Calculated properties

Task: estimate the r2SCAN on HSE06 geometries result for O on N's site next to Zr on Al's site in wurtzite AlN (space group P63mc) (charge +1, spin 1/2, about Cs symmetry, nucleus: Al with 4 N at 1.86 to 1.90 Å, 3.19 Å from the atom with the most spin, mean of 2 alike).
Answer: aluminum-27 nuclear quadrupole coupling eQV_zz/h -2.68 MHz and Voronoi spin population of the atom 0.006 electrons

Task: estimate the r2SCAN on HSE06 geometries result for the vacancy-H pair (V_Al–H_i) in θ-Al2O3 (charge -1, spin 1/2, on the Al site with 4 O at a mean 1.77 Å, about Cs symmetry, nucleus: Al with 6 O at 1.85 to 2.04 Å, 1.89 Å from the atom with the most spin, mean of 2 alike).
Answer: aluminum-27 nuclear quadrupole coupling eQV_zz/h 3.22 MHz and Voronoi spin population of the atom -0.006 electrons

Task: estimate the PBEsol on HSE06 geometries result for the Al-N pair (Al_Hf–N_O) in HfO4Zr (space group Pc, #7) (polar orthorhombic phase, Hf and Zr in alternate (001) planes, charge -1, spin 1/2, on the O site with 2 Hf and 1 Zr at a mean 2.11 Å, about C1 symmetry, nucleus: Al with 5 O at 1.91 to 2.06 Å and 1 N at 1.97 Å, part of the defect, 1.97 Å from the atom with the most spin) (remark: this charge is never the stable one).
Answer: aluminum-27 nuclear quadrupole coupling eQV_zz/h -5.78 MHz and Voronoi spin population of the atom -0.003 electrons

Q: What does PBEsol on HSE06 geometries give for the Al-H pair (Al_Zr–H_i) in m-O2Zr (charge -1, spin 1/2, about C1 symmetry, nucleus: Al with 6 O at 1.88 to 2.10 Å, part of the defect, 4.25 Å from the atom with the most spin) (remark: this charge is never the stable one)?
A: The aluminum-27 nuclear quadrupole coupling eQV_zz/h is 5.54 MHz and the Voronoi spin population of the atom is 0.000 electrons.

Task: estimate the PBEsol on HSE06 geometries result for the Al-N pair (Al_C–N_C) in diamond (C) (charge -1, spin 1/2, about Cs symmetry, nucleus: Al with 1 N at 1.71 Å and 3 C at 1.78 to 1.80 Å, part of the defect, 2.64 Å from the atom with the most spin).
Answer: aluminum-27 nuclear quadrupole coupling eQV_zz/h 8.87 MHz and Voronoi spin population of the atom 0.004 electrons

Q: What does DD-PBE0 on HSE06 geometries give for the Al-B pair (Al_Si–B_Si) in sinoite (N2OSi2) (charge 0, spin 1, about C1 symmetry, nucleus: Al with 1 O at 1.70 Å and 3 N at 1.81 to 1.93 Å, part of the defect, 1.93 Å from the atom with the most spin)?
A: The aluminum-27 nuclear quadrupole coupling eQV_zz/h is 10.3 MHz and the Voronoi spin population of the atom is -0.001 electrons.